Simulation summary

MnAlSn intermetallic in I4mm, #107 was studied in DFT (PBEsol) (remark: doubtful: the gap is so narrow that the bands may be inverted), where its hole mass (harmonic mean over directions) equals 1.688 m_e.
Within DFT-LDA, Li$_2$SiSSe$_2$ in Imm2, #44 is found to have a hole mass (harmonic mean over directions) of 0.745 m_e.
Within DFT (r2SCAN), Na2TlInBr4 in P2/m is found to have a hole mass (harmonic mean over directions) of 0.843 m_e.
Pb$_2$TiF$_8$ (lead titanium fluoride) in C2/m, #12 was studied in DFT-LDA, where its hole mass (harmonic mean over directions) equals 1.059 m_e, its shear modulus (Hill average) equals 17.81 GPa, its Young's modulus (Hill average) equals 49.84 GPa and its Poisson's ratio (Hill average) equals 0.399.
LaMoN3 in Pmc21 was studied in DFT (r2SCAN), where its hole mass (harmonic mean over directions) equals 1.157 m_e.
ScAs$_3$Te$_6$ in R3m, #160 was studied in SCAN, where its hole mass (harmonic mean over directions) equals 0.300 m_e.
HgZn$_4$Te$_5$ (mercury zinc telluride) in P3m1, #156 was studied in SOGGA, where its hole mass (harmonic mean over directions) equals 0.187 m_e.
Within optB88-vdW, Hf$_2$SnPtS$_8$ (hafnium tin platinum sulfide) in P3m1, #156 is found to have a hole mass (harmonic mean over directions) of 1.756 m_e.
Ca2Al3InO8 in Pm was studied in DFT (r2SCAN) (remark: doubtful), where its hole mass (harmonic mean over directions) equals 1.450 m_e.
Hg$_4$Zn$_4$Se$_3$S$_5$ in P1, #1 was studied in hybrid DFT (HSE06), where its hole mass (harmonic mean over directions) equals 0.297 m_e and its energy of mixing from HgZnS2 and HgZnSe2 in the Pna21 structure equals 2.163 meV/atom.
Na$_4$GaI$_5$ (sodium gallium iodide) in I4/m, #87 was studied in SCAN, where its hole mass (harmonic mean over directions) equals 0.559 m_e.
LiTaRuSn intermetallic in F$\bar{4}$3m, #216 was studied in DFT (r2SCAN), where its hole mass (harmonic mean over directions) equals 0.598 m_e.
Cd$_3$WN$_4$ (cadmium tungsten nitride) in I$\bar{4}$2m, #121 was studied in DFT-LDA (remark: doubtful), where its hole mass (harmonic mean over directions) equals 0.862 m_e.
Cd2Mg4S5Se in R3m was studied in vdW-DF3-opt1, where its hole mass (harmonic mean over directions) equals 0.592 m_e.
sodium tetrahydrogallate in F$\bar{4}$3m, #216 was studied in vdW-DF-cx, where its hole mass (harmonic mean over directions) equals 0.785 m_e.
Ga$_2$Al$_3$N$_5$ (gallium aluminum nitride) in R3m, #160 was studied in DFT (r2SCAN), where its hole mass (harmonic mean over directions) equals 0.649 m_e.
Within DFT-LDA, Sr$_2$HfZrO$_6$ (strontium hafnium zirconium oxide) in I4/m, #87 is found to have a hole mass (harmonic mean over directions) of 2.387 m_e.
Within HISS, La2InFeO6 in R-3 (remark: not the ground state; doubtful) is found to have a hole mass (harmonic mean over directions) of 0.899 m_e.
SrCa2O3 in Immm was studied in DFT (PBEsol), where its hole mass (harmonic mean over directions) equals 1.177 m_e, its shear modulus (Hill average) equals 26.91 GPa, its Young's modulus (Hill average) equals 73.23 GPa, its Poisson's ratio (Hill average) equals 0.361 and its longitudinal speed of sound in a polycrystal equals 5.662 km/s.
Al$_6$PAs$_3$Sb$_2$ in P3m1, #156 was studied in GAM, where its hole mass (harmonic mean over directions) equals 0.253 m_e.
Na$_2$AgPO$_4$ in I$\bar{4}$2m, #121 was studied in mBJ, where its hole mass (harmonic mean over directions) equals 2.224 m_e.
Cd$_2$Hg$_2$Se$_3$Te in P3m1, #156 was studied in TASK, where its hole mass (harmonic mean over directions) equals 0.175 m_e.
CdGaAlSTeSe$_2$ in P1, #1 was studied in DFT (r2SCAN) (remark: doubtful), where its hole mass (harmonic mean over directions) equals 0.763 m_e.
CdLu$_2$SiO$_6$ in R$\bar{3}$, #148 was studied in EV93 (remark: doubtful), where its hole mass (harmonic mean over directions) equals 2.170 m_e.
GaAl3PSb3 in Cm was studied in DFT (r2SCAN), where its hole mass (harmonic mean over directions) equals 0.197 m_e.
Within mTASK, MgTiIrGa in F-43m is found to have a hole mass (harmonic mean over directions) of 0.609 m_e.
Ba3SrC8 in C2 was studied in DFT (r2SCAN) (remark: doubtful: two programs disagree under PBEsol), where its hole mass (harmonic mean over directions) equals 4.401 m_e.
Within DFT (r2SCAN), Sr5Se4Te in I4/m is found to have a hole mass (harmonic mean over directions) of 0.458 m_e.
YLuPSbO$_8$ in I$\bar{4}$m2, #119 was studied in DFT (r2SCAN), where its hole mass (harmonic mean over directions) equals 4.514 m_e.
TlPN$_2$ in Fd$\bar{3}$m, #227 was studied in GAM (remark: doubtful), where its hole mass (harmonic mean over directions) equals 0.764 m_e.
Within vdW-DF3-opt1, K$_2$ScH$_5$ (potassium scandium hydride) in P4/mmm, #123 is found to have a hole mass (harmonic mean over directions) of 2.597 m_e, a shear modulus (Hill average) of 9.67 GPa, a Young's modulus (Hill average) of 24.19 GPa, an elastic constant C11 of 31.23 GPa and an elastic constant C12 of 2.33 GPa.
CaCdV2O7 in C2 was studied in DFT-LDA (remark: doubtful), where its hole mass (harmonic mean over directions) equals 3.282 m_e.